Task: estimate the HSE06 ΔSCF on r2SCAN+rVV10 geometries result for a surface Al atom (bonded to 4 O, and to Cl of the adsorbate; 1.0 Å below the adsorbate-free surface's top heavy atom) beside reacted BCl3 (split into BCl2 (on Al and O) and Cl (on Al)) on bare a-Al2O3 (coverage 0.90 × 10¹⁴ cm⁻²) (remark: its lab check passed, but had no case like this; one small patch, and a learned potential made the glass; its calibration, in a metal, may not carry over; other products may be lower).
Answer: Al 2p3/2 core ionization energy (relative to the vacuum level of the surface with no adsorbate, calibrated using one experimental peak) 80.57 eV

Task: estimate the RPBE ΔSCF on r2SCAN+rVV10 geometries result for a surface Al atom (bonded to 9 Al, and to O of the adsorbate; 0.3 Å above the adsorbate-free surface's top heavy atom) beside intact adsorbed iPrOH on pristine aluminum (111) substrate (coverage 0.91 × 10¹⁴ cm⁻²) (remark: its lab check passed, but had no case like this).
Answer: Al 2p3/2 BE (vs. E_F, one-point calibration to experiment) 73.22 eV and XPS chemical shift of Al 2p3/2 from the substrate component 0.57 eV

Q: What does HSE06 ΔSCF on r2SCAN+rVV10 geometries give for a surface Al atom (bonded to 3 N, and to N of the adsorbate; level with the adsorbate-free surface's top heavy atom) beside intact adsorbed SiH3(NiPr2) on bare AlN(10-10) (coverage 1.08 per nm²) (remark: its lab check passed, but had no case like this; its calibration, in a metal, may not carry over; at best metastable, as a reacted form is lower)?
A: The Al 2p3/2 core ionization energy (relative to the vacuum level of the surface with no adsorbate, calibrated using one experimental peak) is 78.00 eV.